Computed values

| Formula | Space group | System | Functional | Result |
|---|---|---|---|---|
| Al<sub>2</sub>GaInN<sub>4</sub> | Pm | strained +4.5% in shear between [001] and [010] | PET-OMat-S (machine-learned potential) | strain energy 7.140 meV per atom; shear stress τ 4.159 GPa |
| MoS$_{2}$ | - | 2D slab, under an in-plane biaxial strain of -1.2% | RPBE | strain energy 4.376 meV per atom; avg. in-plane σ$_{2D}$ (tension > 0) -2.001 N/m |
| orthorhombic RuNiGe$_{2}$ | Pmn2$_{1}$, no. 31 | (010) in-plane biaxial strain of -1% | r²SCAN | strain energy 2.373 meV per atom; average of the two in-plane principal stresses (tension taken as positive) -2.571 GPa |
| tetragonal Pb$_{2}$SnNb$_{3}$O$_{9}$ | P4/mmm, no. 123 | +1.5% [001]/[100] shear strain | PET-MAD-S 1.6 (machine-learned potential) | strain energy 0.478 meV per atom; shear stress τ 0.732 GPa |